First-principles data

Lu3Y13O24 [#5]
functional: r2SCAN meta-GGA
electron polaron coupling constant α: 1.89
conduction-band polaron binding energy: 140 meV
polaronic electron mass: 0.77 mₑ
averaged LO-phonon energy E_LO: 72 meV